Simulation summary

formula & space group & method & plasma frequency [eV] & r.m.s. Fermi speed [×10⁵ m/s] & bulk resistivity × electron mean free path [×10⁻¹⁶ Ω m²] & ω_p,min [eV] & Drude plasma energy (maximum over directions) [eV] & resistivity–mean free path product along the best axis [×10⁻¹⁶ Ω m²] \\
\hline
rhombohedral Nd2Fe15Al2 & R-3m, rhombohedral & r²SCAN & 2.96 & 2.42 & 18.6 & 2.77 & 3.31 & 17.9 \\